DFT results

Within MACE-MPA-0 (machine-learned potential), Bi3Sb3Te8 [C2/m, No. 12] is found to have a ΔH_f of -0.18 eV per atom.

Substitutional Ce on the La site (CeLa) (4-fold site) in La3NbO7 [Cmcm, No. 63] (sublattice concentration 1/12) was studied in r2SCAN meta-GGA (remark: doubtful), where its M_tot per cell equals 1 μ_B.

Within HSE06 hybrid DFT, a neutral missing N atom (VN) in Hf2ZrN [Pnna, No. 52] (32-atom simulation cell) is found to have a mean density of states in a window of roughly ±0.4 eV centred on E_F of 0.419 states/eV per atom.

Substitutional Cr on the Mn site (CrMn) in β-Mn3Al9Si (sublattice concentration 1/6) was studied in SOGGA (remark: doubtful: the moment doesn't fit the electron count, so bands are partly filled on this k-mesh), where its M_tot per cell equals 3.488 μ_B and its maximum local spin moment equals 1.085 μ_B.